{"formula": "gas-phase reaction GaH2(iBu) → GaH2 + iBu", "xc": "ωB97M-V//PBE0-D3(BJ)", "remark": "not checked against measurements", "reaction enthalpy for bond cleavage at 298 K [kJ mol⁻¹]": 301.5, "ΔGr at 298 K and 1 bar [kJ mol⁻¹]": 249, "ΔGr at 500 K and 1 bar [kJ mol⁻¹]": 213, "ΔGr at 700 K and 1 bar [kJ mol⁻¹]": 177}
{"formula": "gas-phase reaction Ti(OMe)4(C2H4) → Ti(OMe)4 + C2H4", "xc": "ωB97M(2)//PBE0-D3(BJ)", "remark": "not checked against measurements; a ligand is only loosely held", "reaction enthalpy for bond cleavage at 298 K [kJ mol⁻¹]": 9.1}
{"formula": "the gas-phase reaction YCp2Me → YCp2 + Me", "xc": "r2SCAN-D4//PBE0-D3(BJ)", "remark": "not checked against measurements", "reaction enthalpy for bond cleavage at 298 K [kJ mol⁻¹]": 267.1}
{"formula": "gas-phase reaction LuH3 → LuH2 + H", "xc": "ωB97M-V//PBE0-D3(BJ)", "remark": "not checked against measurements", "reaction enthalpy for bond cleavage at 298 K [kJ mol⁻¹]": 307.1, "ΔGr at 298 K and 1 bar [kJ mol⁻¹]": 275, "ΔGr at 500 K and 1 bar [kJ mol⁻¹]": 253, "ΔGr at 700 K and 1 bar [kJ mol⁻¹]": 231}
{"formula": "gas-phase reaction BH2Br → BHBr + H", "xc": "r2SCAN-D4//PBE0-D3(BJ)", "remark": "not checked against measurements", "reaction enthalpy for bond cleavage at 298 K [kJ mol⁻¹]": 414.0}
{"formula": "gas-phase reaction SnBr3 → SnBr2 + Br", "xc": "r2SCAN-D4//PBE0-D3(BJ)", "reaction enthalpy for bond cleavage at 298 K [kJ mol⁻¹]": 159.5}
{"formula": "gas-phase reaction Zn(EtCp)2 → Zn(EtCp) + EtCp", "xc": "CCSD(T)//PBE0-D3(BJ)", "remark": "not checked against measurements", "reaction enthalpy for bond cleavage at 298 K [kJ mol⁻¹]": 263.2}
{"formula": "gas-phase reaction Ni(CO)3(SMe2) → Ni(CO)3 + Me2S", "xc": "PBE0-D3(BJ)", "remark": "this method missed its lab check", "reaction enthalpy for bond cleavage at 298 K [kJ mol⁻¹]": 81.9, "entropy change of the reaction at 298 K and 1 bar [J/(mol K)]": 155}